Calculated properties

formula & space group & system & functional & result \\
\hline
CaAg2Ga & R-3m & (10-10) surface, 6.5 Å film & r2SCAN+D3(BJ) & near-Fermi-level density of states (DOS, window half-width ≈ 0.2 eV) 0.506 states/eV per atom \\
Ba-Au-Ga compound BaAu2Ga2 & I4/mmm & (100) facet, 9.1 Å film & r2SCAN+D3(BJ)-ATM+SOC & near-Fermi-level density of states (DOS, window half-width ≈ 0.2 eV) 0.628 states/eV per atom \\
magnesium molybdenum silicide MgMo2Si2 & P4/mbm & (100) facet, 13.2 Å film & TM & near-Fermi-level density of states (DOS, window half-width ≈ 0.2 eV) 0.622 states/eV per atom \\
Sc5SbTe4 & I4/m & (100) facet, 9.2 Å film & r²SCAN & near-Fermi-level density of states (DOS, window half-width ≈ 0.2 eV) 0.683 states/eV per atom \\
Y-Co-Sn compound YCo4Sn6 & I-42m & (001) facet, 9.3 Å film & r²SCAN & near-Fermi-level density of states (DOS, window half-width ≈ 0.2 eV) 0.649 states/eV per atom \\
Ag-Sn compound AgSn & I4/m & (110) facet, 22.5 Å film & HSE06 & near-Fermi-level density of states (DOS, window half-width ≈ 0.2 eV) 0.298 states/eV per atom \\
CeNi2Si2 & I4/mmm & - & PBEsol & near-Fermi-level density of states (DOS, window half-width ≈ 0.2 eV) 1.154 states/eV per atom \\
Hf-Co-Pd compound Hf5Co4Pd & P4/mmm & (101) facet, 9.2 Å film & r2SCAN+rVV10 & near-Fermi-level density of states (DOS, window half-width ≈ 0.2 eV) 0.619 states/eV per atom; electron spin polarization in an energy window around E_F 37.70 %; maximum spin magnetic moment on a single atom 1.525 μ_B \\